Simulation summary

DFT-PBEsol predicts that Yb$_{2}$RbTlS$_{2}$Se$_{2}$ in R3m, No. 160 ((0001) plane strained biaxially by -1.2%) (remark: doubtful) has an average DOS within approximately ±0.2 eV of the Fermi level of 1.585 states/eV per atom and a strain-induced change in total energy of 1.587 meV per atom.
DFT-PBEsol gives a sheet of VS2 an average DOS within approximately ±0.2 eV of the Fermi level of 0.697 states/eV per atom, a spin polarisation near the Fermi level of -1.35 % and a maximum atom-resolved spin moment of 0.230 Bohr magnetons.
PET-OMat-S+D3(BJ) (machine-learned potential) predicts that Bi$_{3}$Sb$_{5}$ in R3m, No. 160 has a lowest optical phonon frequency at Γ (imaginary shown as negative) of 29.69 cm⁻¹.
DFT-PBE gives GeSi$_{7}$C$_{7}$Sn in P3m1, No. 156 (ε_[0001] = -0.5%, uniaxial) an average DOS within approximately ±0.4 eV of the Fermi level of 0.134 states/eV per atom.
DFT (r2SCAN) gives SrCa$_{3}$Zn$_{2}$N$_{4}$ in Amm2, No. 38 ((001) plane strained biaxially by +0.75%) a CBM effective mass of 1.30 mₑ.
SevenNet-0+D3(BJ) (machine-learned potential) predicts that WMo$_{3}$S$_{8}$ in Pmm2, No. 25 has a mean atomic volume of 17.1 Å^3/atom.
DFT-PBEsol gives GaAlSb$_{2}$ in Pmn2$_{1}$, No. 31 a calculated min. direct gap of 0.661 eV.
MACE-MPA-0 (machine-learned potential) predicts that MgIn2GeO6 in P-6m2 has an elastic tensor component C$_{44}$ of 70.27 GPa, a Hill-averaged Poisson ratio of 0.346, an aggregate compressional wave velocity V$_{P}$ of 5.965 km s⁻¹, a transverse wave speed c$_{T}$ in a polycrystalline solid of 2.897 km s⁻¹ and a Debye temperature from elastic wave velocities of 419.6 K.